Simulation summary

We ran HSE06 on an added Cl atom (bonded to 1 Si at 2.07 Å; 4.3 Å into the amorphous Si4O5N2 from the interface) at a Si dangling bond (backed by two N and one O) with added Cl (charge 0; 4.2 Å into the amorphous Si4O5N2 from the interface) in a stack of Si4O5N2 layer on the (001) surface of silicon (remark: one small model of the interface) and found that its ground-state intrinsic atomic orbital (IAO) charge on the chlorine atom is -0.30 e.